- amorphous-phase InGaZnO4, Zn atom (bonded to 4 O; to 5 O without the defect; 2.44 Å from the defect) at an O vacancy holding one H (charge +1; as H on metal; the missing O was bonded to 3 In and 1 Zn; nearest metals In at 2.1 Å, In at 2.3 Å, In at 2.4 Å, Zn at 2.4 Å and Zn at 3.0 Å): HSE06 on r2SCAN geometries (remark: such values missed their lab check; a learned potential made the glass) quadrupole coupling C_Q of ⁶⁷Zn 22.7 MHz
- amorphous Ga-Zn-O with Ga:Zn = 1:2, Zn atom (with a share of the trapped electrons; neighbours O at 1.97, 2.02 and 2.18 Å; nearest metal Zn at 2.45 Å; 1.6 Å from the defect) at an O vacancy holding one H (charge -1; as H on metal; the missing O was bonded to 1 Ga and 3 Zn; nearest metals Zn at 1.5 Å, Zn at 1.6 Å, Zn at 1.8 Å, Zn at 2.0 Å and Zn at 3.3 Å): LAK on r2SCAN geometries (remark: such values missed their lab check; a learned potential made the glass; metals trap two of the electrons, and in HSE06 such forms are almost never as stable as charge +1) quadrupole coupling C_Q of ⁶⁷Zn -21.5 MHz, field-gradient asymmetry η 0.75